First-principles data

Crystal; Space group; Theory; Weiss temperature [K]
AcFe2PaO8; I-4m2; r2SCAN+U; -0.18